Calculated properties

Within HSE06-D3//r2SCAN+rVV10, AlCl3 adsorbed on bare α-quartz SiO2(0001), closed by siloxane bridges (coverage 0.70 per nm², intact) (remark: not checked against measurements) is found to have an adsorption energy using one-half the total energy of free Al2Cl6 as the zero of -0.13 eV.